{"formula": "chalcopyrite lithium gallium selenide", "xc": "r²SCAN", "net magnetic moment [μB/atom]": 0.0}
{"formula": "MgMnBr6", "sg": "R-3, #148", "xc": "r2SCAN+rVV10", "net magnetic moment [μB/atom]": 0.4}
{"formula": "TaNCl2", "sg": "Imm2, #44", "xc": "r2SCAN+rVV10", "net magnetic moment [μB/atom]": 0.0}
{"formula": "SrCaGa6", "sg": "Pmm2", "xc": "r2SCAN+rVV10", "net magnetic moment [μB/atom]": 0.0}
{"formula": "RbNaTa2O6", "sg": "Pmm2, #25", "xc": "r²SCAN", "net magnetic moment [μB/atom]": 0.0}
{"formula": "PbPoO3", "sg": "R3c, #161", "xc": "r²SCAN", "net magnetic moment [μB/atom]": 0.0}
{"formula": "LiLa2SbO6", "sg": "R-3, #148", "xc": "PBEsol", "net magnetic moment [μB/atom]": 0.0}
{"formula": "LiRaF3", "sg": "P4/nmm, #129", "xc": "HSE06", "net magnetic moment [μB/atom]": 0.0}
{"formula": "Y2ZnGe2", "sg": "P4/mbm", "xc": "r²SCAN", "net magnetic moment [μB/atom]": 0.0}
{"formula": "BaCaAs", "sg": "I4/mmm, #139", "xc": "PBEsol", "net magnetic moment [μB/atom]": 0.0}
{"formula": "sulvanite copper niobium sulfide", "xc": "r²SCAN", "net magnetic moment [μB/atom]": 0.0}
{"formula": "SrCuAs", "sg": "P6_3/mmc, #194", "xc": "r²SCAN", "net magnetic moment [μB/atom]": 0.0}
{"formula": "Lu5SbTe4", "sg": "R-3m", "xc": "r²SCAN", "net magnetic moment [μB/atom]": 0.0}
{"formula": "RbP3Te2O12", "sg": "R-3c, #167", "xc": "r²SCAN", "net magnetic moment [μB/atom]": 0.0}
{"formula": "In2AlF9", "sg": "P321, #150", "xc": "r²SCAN", "net magnetic moment [μB/atom]": 0.0}
{"formula": "Y6B7F6", "sg": "Amm2, #38", "xc": "r2SCAN+rVV10", "net magnetic moment [μB/atom]": 0.0}